DFT results

r2SCAN predicts that tetragonal Br1 Cl5 Pd1 Tl2 (I4mm) has a volume of 26.9 Å³ per atom. PET-OMat-S (machine-learned potential) gives a (11-20)-oriented surface of trigonal As1 Cu1 Mg1 (P3m1) (thickness t = 8.2 Å) a surface energy of 0.53 J/m². PBEsol predicts that a substitutional Cd impurity at the Ga site (site 2 of 7) in trigonal Al1 As8 Ga7 (P3m1) (1/21 substitution) has a calculated widest gap near the Fermi level of 0.240 eV and a calculated gap between filled and empty levels of 0.000 eV. r2SCAN gives tetragonal K1 Na2 Ni1 O2 (I4/mmm) a lattice constant a of 4.614 Å and a lattice constant c of 9.080 Å. r²SCAN+D3(BJ)-ATM predicts that monoclinic Cu2 Hf1 Se3 (P2<sub>1</sub>/m) (remark: doubtful) has a hole mass (harmonic mean over directions) of 0.785 m_e. PBEsol+SOC predicts that tetragonal Au1 Pd1 V1 (I4mm) has a density of states within about 0.2 eV of the Fermi level of 0.996 states/eV per atom. r2SCAN gives a substitutional Ni impurity at the Rh site in tetragonal Co2 Rh1 Ta1 (P4/mmm) (with 12.5% nickel) a lattice constant a of 3.713 Å, a lattice constant c of 3.650 Å, a mean distance from the doped site to its 12 nearest neighbours of 2.581 Å and a change in volume per atom of -0.870 %. PBEsol predicts that the (11-20) surface of FrZnAs (P-6m2) (10.6 Å film) has an ionization potential of 3.30 eV.